## amorphous SiO2 film surface with an areal OH density of 4.1/nm², reaction MoF6 → MoF5* + F* at a full inhibitor layer of butylphosphonic acid (bound by BuPO3H2 + OH* → PC4H10O3* + H2O; 3.4 per nm²), 1.45 nm² cell, gas at 10 Pa
transition-state theory on rev-vdW-DF2//r2SCAN+rVV10 results
remark: not checked against measurements; an unconfirmed saddle; one patch of a glass that a learned potential made; the product can fall back, so it assumes a further step that takes 1 s; the slab has a lower form; with estimated vibrations
log10(r_net / s⁻¹) per site at 250 °C, competing reactions neglected: -19.1
log10(r_net / s⁻¹) per site at 400 °C, competing reactions neglected: -17.6
log10(r_net / s⁻¹) per site at 550 °C, competing reactions neglected: -16.6